* Nb8Ir(010) (Fmmm), film 9.7 angstroms in thickness: vdW-DF3-opt1 density of states within about 0.2 eV of the Fermi level 1.066 states/eV per atom
* MgYAl(10-10) (P-62m), film 12.6 angstroms in thickness: DFT (LDA) work function 3.39 eV
* Y3Pt2Ni (P21/m), (001) surface, 10.5 Å film: HISS (remark: doubtful: it includes the strain energy of another functional's geometry) surface energy 1.38 J/m²
* CrIrGa2(110) (Fm-3m), film 10.7 angstroms in thickness: WC density of states within about 0.2 eV of the Fermi level 0.423 states/eV per atom, spin polarisation near the Fermi level -4.23 %, largest spin moment on one atom 2.968 μB
* AgSbS2(010) (Pnma), film 9.6 angstroms in thickness: PET-OMat-S (machine-learned potential) surface energy 0.16 J/m²
* Ni4Cu5(101) (I4/mmm), film 9.5 angstroms in thickness: DFT-r2SCAN mean distance to the nearest neighbour 2.412 Å, distance between the film's outermost nuclei 8.349 Å, shortest distance between two atoms 2.346 Å
* Ga3Al2P4Sb (Cm): DFT-r2SCAN volume 21.9 Å³ per atom
* La5AgIn4(110) (P4/mmm), film 10.4 angstroms in thickness: DFT-r2SCAN work function 2.85 eV
* V2CrB6 (P6/mmm), Ta_V, 1 out of 12: PBEsol+DMFT largest lasting moment of a d shell in the paramagnet 0.872 μB, largest instantaneous moment of a d shell 2.079 μB
* chalcopyrite CdSnAs2, Li_Cd, 1 out of 8: rev-vdW-DF2 computed gap between filled and empty levels 0.000 eV
* MgBeZn2O4 (I-42m): DFT-r2SCAN hole mass (harmonic mean over directions) 0.927 m_e
* RuRh3(0001) (P63/mmc), film 8.6 angstroms in thickness: DFT (LDA) (remark: doubtful: it includes the strain energy of another functional's geometry) surface energy 2.71 J/m²
* Ba3Al2Ge4(010) (C2/m), film 4.3 angstroms in thickness: DFT-PBEsol (remark: doubtful) work function 2.69 eV
* Nb2NiAl3 (P63/mmc), neutral Al_Nb, periodic cell with 36 atoms: BEEF-vdW density of states within about 0.4 eV of the Fermi level 0.531 states/eV per atom
* B2 PdAl (Pm-3m), Li_Al, 1 out of 16: DFT-HSE06 density of states within about 0.4 eV of the Fermi level 0.264 states/eV per atom
* Fe2MoMn (Immm): DFT-r2SCAN (remark: doubtful) volume 12.5 Å³ per atom
* YHOS (P21/m): r²SCAN+D3(BJ)-ATM volume 15.3 Å³ per atom
* Ca2MgIn6, thin film exposing the (10-10) face, approximately 11 Å thick, indexed in the ordered unit cell, with Ga on the outermost In sites: optB88-vdW work function 3.51 eV
* LiSrCuF6 (P312), O_F, 1 out of 18: DD-RSH-CAM (remark: doubtful) computed widest gap near the Fermi level 7.455 eV
* Cd2Hg3SeTe4 (C2): DFT-r2SCAN energy of formation -0.36 eV per atom
* Sc5Ni (P-1): DFT-r2SCAN density of states within about 0.4 eV of the Fermi level 1.241 states/eV per atom
* Zr2CS MAX phase (P63/mmc): vdW-DF-C09 (remark: doubtful: the average over energy may be far from the value at the Fermi level itself, and can even change the other way) density of states within about 0.4 eV of the Fermi level 0.236 states/eV per atom
* La6In2O (Fm-3m), neutral In vacancy, 36-atom cell, from the pure elements: PET-OMat-S (machine-learned potential) defect formation energy 2.70 eV
* Ga6N5Sb (Pm), neutral V_Ga (site 4 of 6), periodic cell with 24 atoms: DFT-PBEsol density of states within about 0.4 eV of the Fermi level 0.289 states/eV per atom
* Li2CuAgO4 (Pmm2): DFT-r2SCAN volume 11.3 Å³ per atom
* Au3GeSb(010) (P-1), film 12.4 angstroms in thickness: vdW-DF2 computed band gap 0.00 eV
* RbFeO6I(11-20) (P312), film 7.5 angstroms in thickness: DFT-r2SCAN net moment 0.37 μB per atom
* Al2Si2O7(010) (C2/m), film 8.1 angstroms in thickness: r²SCAN+D3(BJ) surface energy 1.52 J/m²
* Ta2GaC (R3m), Zn_Ga, Zn doping level: 14.3%: DFT-r2SCAN lattice constant a 3.087 Å, lattice constant c 20.64 Å, mean distance from the doped site to its 13 nearest neighbours 2.977 Å, change in volume per atom 0.130 %
* BaNiCu2(11-20) (R3m), film 10.4 angstroms in thickness: DFT (LDA) work function 2.92 eV
* Ga4Al2AsSb5 (C2): DFT-r2SCAN volume 27.9 Å³ per atom
* Ti3Bi (I4/mcm): BEEF-vdW (remark: doubtful: it includes the strain energy of another functional's geometry) energy of formation -0.05 eV per atom